DFT results

Q: What does HSE06 give for the (010) surface of CdZnO2 (space group Cmc21) (12.6 Å film)?
A: The surface energy γ is 1.06 J/m2.

Q: What does PBEsol give for the (100) face of tetragonal LaRhPF (space group P4/nmm) (5.8 Å film)?
A: The surface energy γ is 1.32 J/m2.